DFT results

- CaAl2Sb2O7 [R32]: DFT (r2SCAN) highest phonon frequency 992 cm-1, highest longitudinal phonon frequency at gamma 992 cm-1, mean phonon frequency 386 cm-1, Debye temperature of the mean phonon frequency 741 K, widest phonon gap 147 cm-1, zero point energy 71.8 meV/atom